reaction Si(OH)F2-OSi(OH)3 + HO2⁻ (aq, Si-O cleavage, anion O-O bond kept, SiO2 cluster model), 3 additional explicit H₂O, etchant at 1 mol L⁻¹, associative reaction path
functional: PBE0-D3(BJ)/SMD//B3LYP-D4
remark: this method missed its lab check
Int3 adduct free energy vs. free reactants (25 °C): 10.5 kJ mol⁻¹
ΔG_PC relative to isolated reactants (T = 25 °C): -38.5 kJ mol⁻¹